* Hf4MnGa (P4/mcc, No. 124): SevenNet-0 (machine-learned potential) average volume per atom 19 Å3/atom
* SrAuBi (P6_3/mmc, No. 194): SCAN formation enthalpy -0.9 eV atom⁻¹
* ZrTa7C4 (Pm): HSE electronic density of states near the Fermi level (within about 0.4 eV) 0.289 states/eV per atom
* MgTiBr6 (R-3): SevenNet-l3i5 (machine-learned potential) compression modulus 20 GPa
* SrB2S4 (Cccm, No. 66): BEEF-vdW formation enthalpy -1.0 eV atom⁻¹
* CaGa2AsPO7 (R3, No. 146): TM (remark: doubtful: it includes the strain energy of another functional's geometry) formation enthalpy -2.0 eV atom⁻¹
* PtSeBr (C2/m, No. 12): TPSSh calculated minimum vertical band gap 1.945 eV
* InGa2AlAs4 (P-42m, No. 111): r²SCAN compression modulus 69 GPa